{"compound": "CuAu-ordered InGaSb2", "space_group": "P-4m2", "method": "DFT-PBEsol", "ρ_calc [g/cm^3]": 5.638, "⟨dNN⟩ [Å]": 2.706, "a-axis lattice constant [Å]": 4.462, "c-axis lattice parameter [Å]": 6.333, "mean distance between the antimony site and the 4 closest atoms [Å]": 2.737}
{"compound": "Nb4MoCN4", "space_group": "R3m", "method": "DFT-PBE", "ρ_calc [g/cm^3]": 8.234, "⟨dNN⟩ [Å]": 2.191, "a-axis lattice constant [Å]": 3.139, "c-axis lattice parameter [Å]": 37.98, "mean distance between the molybdenum site and the 6 closest atoms [Å]": 2.192}
{"compound": "CuIn", "space_group": "R-3m", "method": "DFT-r2SCAN", "ρ_calc [g/cm^3]": 8.319, "⟨dNN⟩ [Å]": 2.767, "a-axis lattice constant [Å]": 3.133, "c-axis lattice parameter [Å]": 12.56, "shortest Cu–X distance (X any atom) [Å]": 2.767}
{"compound": "CsLi2Sb", "space_group": "Fm-3m", "method": "DFT-r2SCAN", "ρ_calc [g/cm^3]": 3.918, "⟨dNN⟩ [Å]": 3.331, "a-axis lattice constant [Å]": 7.693, "mean distance between the cesium site and the 8 closest atoms [Å]": 3.331}
{"compound": "ZrCuPb2", "space_group": "P4/nmm", "method": "DFT-PBEsol", "ρ_calc [g/cm^3]": 11.22, "⟨dNN⟩ [Å]": 2.860, "a-axis lattice constant [Å]": 4.311, "c-axis lattice parameter [Å]": 9.066, "average distance from the Pb site to its first coordination shell [Å]": 3.000}
{"compound": "TiC (titanium(IV) carbide)", "space_group": "P-6m2", "method": "DFT-PBE", "ρ_calc [g/cm^3]": 4.599, "⟨dNN⟩ [Å]": 2.214, "a-axis lattice constant [Å]": 3.042, "c-axis lattice parameter [Å]": 2.698, "mean distance between the titanium site and the 6 closest atoms [Å]": 2.214, "measured": "TiC (Fm-3m): density = 4.9 g/cm³ (whisker)"}
{"compound": "Al2Mn", "space_group": "Fm-3m", "method": "DFT-PBEsol", "ρ_calc [g/cm^3]": 3.608, "⟨dNN⟩ [Å]": 2.534, "a-axis lattice constant [Å]": 5.853, "mean distance between the manganese site and the 8 closest atoms [Å]": 2.534}
{"compound": "K2AuF5", "space_group": "Cmcm", "method": "PBE+D3(BJ)", "ρ_calc [g/cm^3]": 3.368, "⟨dNN⟩ [Å]": 2.153, "a-axis lattice constant [Å]": 5.202, "unit-cell edge length b [Å]": 12.25, "c-axis lattice parameter [Å]": 11.46, "mean distance between the potassium site and the 3 closest atoms [Å]": 2.587}